{"compound": "Hf2CrIn", "space_group": "P4/mmm", "system": "+1.6% uniaxial strain along [100]", "method": "PET-OMat-S (machine-learned potential)", "lowest zone-center optical phonon frequency (negative if imaginary) [cm-1]": 76.98}